At the r2SCAN meta-GGA level, niobium monoselenide [P63/mmc, hexagonal] (fixed NbS cell) shows a bulk modulus K of 276 GPa. According to DFT (PBEsol), Pt8Cu [I4/mmm] has a bulk modulus K of 276 GPa. According to PET-OMat-S (machine-learned potential), Al3NiCo4 [P4mm, tetragonal] has a bulk modulus K of 155 GPa. At the DFT (PBEsol) level, ZnNiMn2C [P4/mmm, tetragonal] shows a bulk modulus K of 210 GPa. At the MACE-MPA-0 (machine-learned potential) level, Ir5WV4 [P4/mmm, tetragonal] shows a bulk modulus K of 270 GPa. At the DFT (PBEsol) level, CrRhPd6 [P4/mmm] (remark: doubtful) shows a bulk modulus K of 205 GPa. At the MACE-MPA-0 (machine-learned potential) level, Pd4Fe3 [R3, rhombohedral] shows a bulk modulus K of 161 GPa. At the PET-OMat-S+D3(BJ) (machine-learned potential) level, HfSn4S4Se6 [P3m1] shows a bulk modulus K of 31 GPa.